compound; space group; theory; remark; calculated band gap [eV]
ordered BaS0.5Te0.5; Pmmn; HSE06; doubtful: the k-points may have missed a band edge, or a crossing of bands; 2.24